Simulation summary

## monoclinic ZrO2 (P21/c) alloyed with In and Nb at 6.25% and 6.25% of the metal sites, respectively, zero pressure, one Zr28In2Nb2O64 SQS
PBEsol results
remark: not checked against measurements
average high-frequency dielectric constant ε∞: 5.39

## ZrO2:(Gd,F) in the polar Pca2₁ phase, 12.5% cation-site Gd and 6.25% anion-site F, zero pressure, one Zr28Gd4O60F4 SQS
r2SCAN results
remark: not checked against measurements
average high-frequency dielectric constant ε∞: 4.80

## tetragonal (P42/nmc) ZrO2 with Gd on 3.12% of the cation sites and F on 1.56% of the anion sites, stress-free, one quasi-random Zr31GdO63F cell
LDA results
remark: not checked against measurements
average high-frequency dielectric constant ε∞: 5.53

## tetragonal (P42/nmc) phase of ZrO2 doped with Ba on 6.25% of cation sites, with 3.12% of the O sites vacant for charge compensation, epitaxially strained to the (111) plane of the polar phase at 0% biaxial strain, in its own lowest-energy orientation, single Zr30Ba2O62 SQS
LDA results
remark: not checked against measurements; the tetragonal cell is distorted, and is tetragonal only on average
average high-frequency dielectric constant ε∞: 5.47